First-principles data

Calculations on Nb6PdZn (Pm-3, No. 200) with r2SCAN+rVV10 yield a shear modulus of 74 GPa and a Young's modulus of 195 GPa. With r²SCAN, we obtain for V7S12 (C2/m, No. 12) a shear modulus of 23 GPa and a Young's modulus of 57 GPa. With r²SCAN, we obtain for TaW2Mo (Immm) a shear modulus of 127 GPa and a Young's modulus of 331 GPa. With r2SCAN+D4, we obtain for As2Se3 (P-1) a shear modulus of 6 GPa and a Young's modulus of 16 GPa. Experiment gives As2Se3 (amorphous) a shear modulus of 8 GPa. Experiment gives As2Se3 (amorphous, glass) a Young's modulus of 18.3 GPa. Calculations on Th3Te (P4/nmm, No. 129) with r²SCAN yield a shear modulus of 23 GPa and a Young's modulus of 62 GPa. Calculations on NaSbS2 (P1, No. 1) with r²SCAN yield a shear modulus of 17 GPa and a Young's modulus of 40 GPa. With r2SCAN+U, we obtain for NiTi11O24 (Cmmm) a shear modulus of 118 GPa and a Young's modulus of 302 GPa. With r²SCAN, we obtain for La3RhO7 (Cmcm, No. 63) a shear modulus of 55 GPa and a Young's modulus of 143 GPa. With r²SCAN, we obtain for Ba2Sc2O5 (Ima2, No. 46) a shear modulus of 51 GPa and a Young's modulus of 131 GPa. Calculations on WB2O6 (P2/c, No. 13) with r²SCAN yield a shear modulus of 32 GPa and a Young's modulus of 75 GPa. Calculations on Co3RuPd2 (P4/mmm, No. 123) with r²SCAN yield a shear modulus of 88 GPa and a Young's modulus of 230 GPa. With r²SCAN, we obtain for FeCr7N8 (P2/m, No. 10) a shear modulus of 185 GPa and a Young's modulus of 449 GPa. Calculations on RhPO4 (Pnma, No. 62) with r²SCAN yield a shear modulus of 82 GPa and a Young's modulus of 206 GPa. Calculations on Sc3Ni (Pnma, No. 62) with r²SCAN yield a shear modulus of 26 GPa and a Young's modulus of 70 GPa. Calculations on Rh5AgSn2 (Pbam, No. 55) with r²SCAN yield a shear modulus of 70 GPa and a Young's modulus of 188 GPa. Calculations on B2 FeCo (Pm-3m) with r²SCAN yield a shear modulus of 119 GPa and a Young's modulus of 297 GPa. Calculations on Sr4NiPd3B4N4 (Pm, No. 6) with r²SCAN yield a shear modulus of 31 GPa and a Young's modulus of 80 GPa. With r²SCAN, we obtain for Zr5Ge4 (P41212) a shear modulus of 78 GPa and a Young's modulus of 195 GPa. With r²SCAN, we obtain for Ni3Zn2Si (P4/mmm, No. 123) a shear modulus of 55 GPa and a Young's modulus of 149 GPa. With r2SCAN+rVV10, we obtain for Na5Fe4(AsO4)5(SeO4) (I-4c2) a shear modulus of 54 GPa and a Young's modulus of 138 GPa. With r2SCAN+U, we obtain for Li3VO4 (P-43m, No. 215) a shear modulus of 41 GPa and a Young's modulus of 104 GPa. With r²SCAN, we obtain for ScMo3 (P4/nmm, No. 129) a shear modulus of 81 GPa and a Young's modulus of 204 GPa. Calculations on Ti10O13 (C2/m, No. 12) with r2SCAN+U yield a shear modulus of 88 GPa and a Young's modulus of 223 GPa. With r²SCAN, we obtain for Fe5ZnB2 (I4/mcm) a shear modulus of 107 GPa and a Young's modulus of 269 GPa. Calculations on CsSc2S3 (P-3m1, No. 164) with PBEsol yield a shear modulus of 41 GPa and a Young's modulus of 101 GPa. Calculations on Y5ZrN6 (P63/mmc) with r²SCAN yield a shear modulus of 126 GPa and a Young's modulus of 307 GPa. With r²SCAN, we obtain for LiSrGaAl2N4 (P-1, No. 2) a shear modulus of 89 GPa and a Young's modulus of 218 GPa. Calculations on Ti6AgAu (Pm-3, No. 200) with r²SCAN yield a shear modulus of 66 GPa and a Young's modulus of 170 GPa. Calculations on La(OH)2F (P2_1/m, No. 11) with r²SCAN yield a shear modulus of 24 GPa and a Young's modulus of 64 GPa. Calculations on Be4GeN4 (P4_2/nmc, No. 137) with r²SCAN yield a shear modulus of 161 GPa and a Young's modulus of 384 GPa. Calculations on CeGe7O16 (P1, No. 1) with r²SCAN yield a shear modulus of 17 GPa and a Young's modulus of 39 GPa. With r²SCAN, we obtain for ThMo2O8 (P2_12_12_1, No. 19) a shear modulus of 25 GPa and a Young's modulus of 62 GPa.